tetragonal AsGa5P2Sb2 [I-4m2, tetragonal] by PBEsol (remark: doubtful: the gap is so narrow that the bands may be inverted) -> conduction-band effective mass 0.03 m0
rhombohedral Se5Te2Zn7 [R3m, rhombohedral] by PBEsol -> conduction-band effective mass 0.08 m0
C4H12Br6O4Ta2 [P-1], -4.5% biaxial strain in the (001) plane, other dimensions held by rVV10 (remark: doubtful) -> conduction-band effective mass 3.67 m0
AlGeNO2 [Imma] by HSE06 -> conduction-band effective mass 0.23 m0
triclinic NaC9H7O7 [P-1, triclinic], -1.5% uniaxial strain along [001] by LDA (remark: doubtful) -> conduction-band effective mass 9.05 m0
orthorhombic Cd3MgSe2Te2 [Cmm2, orthorhombic] by TASK -> conduction-band effective mass 0.18 m0
Sr2SnF8 [C2/m] by HSE06 -> conduction-band effective mass 0.73 m0
monoclinic C4O2Se4 [P21/c, monoclinic], +1.5% biaxial strain in the (010) plane by r2SCAN+D4 -> conduction-band effective mass 2.33 m0
rhombohedral CdO4U [R-3m, rhombohedral], +4.5% biaxial strain in the (0001) plane by PBEsol+D3(BJ) (remark: doubtful) -> conduction-band effective mass 4.12 m0
SrMg2Ti2O7 [P1] by r²SCAN (remark: doubtful) -> conduction-band effective mass 1.91 m0
triclinic C6H8S4 [P1, triclinic], at 4 GPa by r2SCAN+D3(BJ) -> conduction-band effective mass 2.71 m0
monoclinic HfO5W [Pm, monoclinic], +2% biaxial strain in the (001) plane by PBEsol (remark: doubtful) -> conduction-band effective mass 0.98 m0
hexagonal SSeSnZn [P63mc, hexagonal], -1% biaxial strain in the (0001) plane by rev-vdW-DF2 -> conduction-band effective mass 0.43 m0
Sc2YAlN4 [Cm] by HLE17 -> conduction-band effective mass 0.40 m0
trigonal silicon diselenide [P-3m1, trigonal], +2.25% biaxial strain in the (0001) plane, other dimensions held by r2SCAN+rVV10 -> conduction-band effective mass 0.33 m0
BaZrS4 [C2/c], on the lattice of BaTiS4 by HSE06 (remark: doubtful) -> conduction-band effective mass 1.32 m0
urea (CH4N2O) [P-421m, tetragonal], at 6 GPa by rVV10 -> conduction-band effective mass 0.71 m0
triclinic C8H12O4 [P-1, triclinic], at 8 GPa by HSE06+D3(BJ) -> conduction-band effective mass 2.60 m0
La2Te2S [R-3m] by LDA -> conduction-band effective mass 0.54 m0
BaSiSe3 [C2/m] by r²SCAN -> conduction-band effective mass 0.73 m0
8H-SiC [P63mc] by HSE06 -> conduction-band effective mass 0.37 m0; vs expt.: SiC (phase not stated): electron mass = 0.6 m_e
C8H6Se2 [P21/c], at 3 GPa by rVV10 (remark: doubtful: two programs disagree under rVV10) -> conduction-band effective mass 1.65 m0
orthorhombic ordered In0.5Al0.5S [Pnma, orthorhombic] by rev-vdW-DF2 -> conduction-band effective mass 0.28 m0
monoclinic scandium oxyiodide [C2/m, monoclinic], -3% biaxial strain in the (100) plane, other dimensions held by r2SCAN+D3(BJ) -> conduction-band effective mass 1.49 m0
hexagonal zinc telluride [P6422, hexagonal], -3% biaxial strain in the (10-10) plane, other dimensions held by PBEsol -> conduction-band effective mass 0.07 m0; vs expt.: unstrained ZnTe (cubic (Td), F-43m): electron mass = 0.12 m_e (single crystal)
K2PdF3Cl [Amm2] by TASK (remark: doubtful) -> conduction-band effective mass 2.41 m0
orthorhombic ordered Ga0.625Al0.375As [Amm2, orthorhombic] by r²SCAN -> conduction-band effective mass 0.09 m0
C7H4Cl2O [P21], +3% biaxial strain in the (001) plane, other dimensions held by r2SCAN+D3(BJ) -> conduction-band effective mass 3.37 m0
Hf2PtS6 [P-3m1] by rev-vdW-DF2 -> conduction-band effective mass 0.55 m0
trigonal GaIn6N8Sc [P3m1, trigonal] by r²SCAN -> conduction-band effective mass 0.10 m0
cubic CdF6MgRb2 [Fm-3m, cubic], -2% biaxial strain in the (001) plane by PBEsol -> conduction-band effective mass 0.51 m0
orthorhombic Al2B3In3P8 [P222, orthorhombic], +2% biaxial strain in the (010) plane, other dimensions held by r²SCAN -> conduction-band effective mass 0.28 m0